r²SCAN ΔSCF on r²SCAN+rVV10 geometries gives a C atom (in a molecule with no bond to the surface; bonded to H and 2 C; one of 4 alike) of intact adsorbed benzotriazole on (101) surface of α-cristobalite SiO2 bearing 2.4 trimethylsiloxy and 2.4 OH groups per square nanometer (surface concentration Γ = 0.61 nm⁻²) (remark: its lab check passed, but had no case like this; one of several forms of this termination) a core-level C 1s binding energy (from the vacuum level of the adsorbate-free surface, calibrated to one measured line) of 289.92 eV.
HSE06 ΔSCF on r²SCAN+rVV10 geometries predicts that a C atom (bonded to 3 H and N; one of 2 alike) of intact adsorbed HNMe2 on bare m-HfO2(-111) surface (surface concentration Γ = 0.76 nm⁻²) (remark: its lab check passed, but had no case like this) has a core-level C 1s binding energy (from the vacuum level of the adsorbate-free surface, calibrated to one measured line) of 291.36 eV.